α-cristobalite SiO2(101) with a single-silanol density of 4.9 nm⁻², band of the bend of OH bonded to Si (mixed with the Si-O stretch of OH bonded to Si; one mode per cell) at the reacting site before the step O-MoCl4* + N2H4 → O-MoCl3(NHNH2)* + HCl (earlier: MoCl5 binds at O-H and loses Cl as HCl), 1.6 nm² surface cell by r2SCAN+rVV10 (remark: not checked against measurements) -> out-of-plane IR intensity per cell 5.4 km/mol